crystal & space group & system & theory & remark & result \\
\hline
ScSb3Se3Te3 & Cm & neutral Se interstitial, 30-atom cell & B1WC & - & calculated maximum bandgap in the neighbourhood of the Fermi energy 0.861 eV; calculated gap between the highest occupied and lowest unoccupied levels 0.861 eV \\
Cs2CaMnF6 & Fm-3m & - & DFT-r2SCAN & - & unit cell dimension a 8.832 angstrom \\
MgCdZnS3(010) surface & Imm2 & 7.9 Å film & DFT (LDA) & - & ionization energy 6.36 eV \\
Ba3Sb2P & P-62m & neutral P vacancy (V_P), 36-atom cell & DFT-PBEsol & doubtful: the moment doesn't fit the electron count, so bands are partly filled on this k-mesh & total spin magnetic moment of the cell 0.744 μ_B; largest atomic spin magnetic moment 0.024 μ_B \\